DFT results

rev-vdW-DF2 run on C at a subsurface interstitial site of Si-terminated MnP-structured RhSi(011), cell axes with b < a < c, 1.3 C/nm², most stable site within the top 2.15 Å finished: height of C above the clean surface's top atoms = -0.97 Å, distance from C to the nearest Si = 1.85 Å, distance from C to the nearest Rh = 1.93 Å, Bader charge of C = -1.89 e